| compound | functional | remark | reaction free energy with each gas at 1 bar (200 °C) [eV] | reaction free energy with each gas at 1 bar (300 °C) [eV] | reaction free energy with each gas at 1 bar (400 °C) [eV] |
|---|---|---|---|---|---|
| the reaction Mo(PF3)6(g) + 4 SiH3Cl(g) → MoSi2(s) + 6 PF3(g) + 2 SiCl2(g) + 6 H2(g) | r²SCAN+rVV10//rev-vdW-DF2 | this method missed its lab check, putting depositions too far uphill | -0.99 | -2.26 | -3.53 |